{"formula": "eta-Sn₄Au", "sg": "#68", "measured": "Sn4Au (η, Aea2): formation enthalpy = -38.7 kJ/mol (273 K)", "xc": "BLYP", "remark": "doubtful: it includes the strain energy of another functional's geometry", "ΔHf [eV per atom]": 0.1}
{"formula": "InAl₃Ti₆Hf₆", "sg": "#42", "xc": "PET-OMAD-S (machine-learned potential)", "ΔHf [eV per atom]": -0.2}
{"formula": "MoPt2Si2Ge", "case": "(010) film, about 9 Å thick (on the ordered crystal's own axes), with Ni for the outermost Si", "xc": "HSE", "WF [eV]": 4.6}
{"formula": "GaCuPdO₄", "sg": "#74", "case": "Co(Pd) center, 1 in 4", "xc": "GGA-PBEsol", "substitution energy E_sub [eV]": -1.5}
{"formula": "Cs2Mn3Te4", "sg": "Ibam", "case": "neutral Cs vacancy, 36-atom cell", "xc": "r²SCAN", "remark": "not the ground state", "theoretical max. energy gap near EF [eV]": 1.082, "theoretical HOMO-LUMO energy gap ΔEHL [eV]": 0.000}
{"formula": "Sc₆PAs₅", "sg": "#12", "xc": "SG4", "theoretical bandgap energy [eV]": 0.0}
{"formula": "Nb3CN2", "sg": "Immm", "case": "(001) surface, 18.8 Å film", "xc": "GGA-PBEsol", "D(E) averaged from about 0.2 eV below to about 0.2 eV above EF [states/eV per atom]": 0.461}
{"formula": "Ce₂N₂Se(112̄0) surface", "sg": "#164", "case": "5.8 Å film", "xc": "r²SCAN", "E_vac − E_CBM [eV]": 3.1}
{"formula": "Ir₃HfY₂", "sg": "#123", "case": "V(Ir)× center (12-fold site), 24-atom cell", "xc": "HSE", "D(E) averaged from about 0.4 eV below to about 0.4 eV above EF [states/eV per atom]": 0.414}
{"formula": "Mg2Y6C", "sg": "C2/m", "xc": "v2-sregTM", "D(E) averaged from about 0.2 eV below to about 0.2 eV above EF [states/eV per atom]": 0.857}
{"formula": "CuMoO4-III", "sg": "P-1", "xc": "HSE", "remark": "not the ground state", "theoretical max. energy gap near EF [eV]": 2.562, "theoretical HOMO-LUMO energy gap ΔEHL [eV]": 2.562, "largest atomic spin magnetic moment [μ_B]": 0.771}
{"formula": "Cr₈TaZr₃", "sg": "#8", "xc": "r2SCAN+rVV10", "D(E) averaged from about 0.4 eV below to about 0.4 eV above EF [states/eV per atom]": 0.634}